Calculated properties

- Sr₃Ni₂PuO₉ (No. 164): HSE06 calculated band gap 0.00 eV